Simulation summary

orthorhombic NiNdGe3 (Cmmm) by r2SCAN meta-GGA => plasma frequency 3.82 eV, rms Fermi velocity 6.22 ×10⁵ m/s, resistivity times mean free path 23.1 ×10⁻¹⁶ Ω m², lowest plasma frequency 2.34 eV, highest plasma frequency 4.41 eV, resistivity times mean free path along best axis 17.5 ×10⁻¹⁶ Ω m²
monoclinic La3B2N3 (P2/m) by r2SCAN meta-GGA => plasma frequency 3.47 eV, rms Fermi velocity 5.95 ×10⁵ m/s, resistivity times mean free path 26.1 ×10⁻¹⁶ Ω m², lowest plasma frequency 2.53 eV, highest plasma frequency 4.24 eV, resistivity times mean free path along best axis 19.1 ×10⁻¹⁶ Ω m²
cubic Al2Sc6ON (Fm-3m) by r2SCAN meta-GGA => plasma frequency 3.28 eV, rms Fermi velocity 3.56 ×10⁵ m/s, resistivity times mean free path 16.8 ×10⁻¹⁶ Ω m²
tetragonal Co2HoB2 (I4/mmm) by r2SCAN meta-GGA => plasma frequency 4.47 eV, rms Fermi velocity 5.60 ×10⁵ m/s, resistivity times mean free path 14.1 ×10⁻¹⁶ Ω m², lowest plasma frequency 3.99 eV, highest plasma frequency 5.31 eV, resistivity times mean free path along best axis 9.74 ×10⁻¹⁶ Ω m²
tetragonal Ga2CuHf (P4/mmm) by r2SCAN meta-GGA => plasma frequency 5.38 eV, rms Fermi velocity 7.65 ×10⁵ m/s, resistivity times mean free path 14.0 ×10⁻¹⁶ Ω m², lowest plasma frequency 5.12 eV, highest plasma frequency 5.86 eV, resistivity times mean free path along best axis 11.3 ×10⁻¹⁶ Ω m²
monoclinic Pd3IrB2 (C2/m) by r2SCAN meta-GGA => plasma frequency 4.04 eV, rms Fermi velocity 5.31 ×10⁵ m/s, resistivity times mean free path 16.7 ×10⁻¹⁶ Ω m², lowest plasma frequency 3.57 eV, highest plasma frequency 4.32 eV, resistivity times mean free path along best axis 14.8 ×10⁻¹⁶ Ω m²
tetragonal AlPd4Sc3 (I4/mmm) by r2SCAN meta-GGA => plasma frequency 4.95 eV, rms Fermi velocity 5.38 ×10⁵ m/s, resistivity times mean free path 11.4 ×10⁻¹⁶ Ω m², lowest plasma frequency 4.80 eV, highest plasma frequency 5.02 eV, resistivity times mean free path along best axis 11.3 ×10⁻¹⁶ Ω m²
tetragonal Sc4Y2Ge3O2 (I4/mmm) by r2SCAN meta-GGA => plasma frequency 2.10 eV, rms Fermi velocity 2.65 ×10⁵ m/s, resistivity times mean free path 32.2 ×10⁻¹⁶ Ω m², lowest plasma frequency 1.21 eV, highest plasma frequency 2.43 eV, resistivity times mean free path along best axis 24.3 ×10⁻¹⁶ Ω m²
orthorhombic Y7SiSe5 (Cmcm) by r2SCAN meta-GGA => plasma frequency 2.11 eV, rms Fermi velocity 3.04 ×10⁵ m/s, resistivity times mean free path 36.0 ×10⁻¹⁶ Ω m², lowest plasma frequency 1.83 eV, highest plasma frequency 2.35 eV, resistivity times mean free path along best axis 28.6 ×10⁻¹⁶ Ω m²
orthorhombic GaHfGe (Cmcm) by r2SCAN meta-GGA => plasma frequency 5.19 eV, rms Fermi velocity 7.19 ×10⁵ m/s, resistivity times mean free path 14.0 ×10⁻¹⁶ Ω m², lowest plasma frequency 4.12 eV, highest plasma frequency 5.71 eV, resistivity times mean free path along best axis 11.2 ×10⁻¹⁶ Ω m²
BaRu2Ga3 (Cmcm) by r2SCAN meta-GGA => plasma frequency 2.83 eV, rms Fermi velocity 3.32 ×10⁵ m/s, resistivity times mean free path 22.0 ×10⁻¹⁶ Ω m², lowest plasma frequency 2.64 eV, highest plasma frequency 3.13 eV, resistivity times mean free path along best axis 17.2 ×10⁻¹⁶ Ω m²
cubic MoWVTi (F-43m) by r2SCAN meta-GGA => plasma frequency 4.47 eV, rms Fermi velocity 3.80 ×10⁵ m/s, resistivity times mean free path 10.1 ×10⁻¹⁶ Ω m²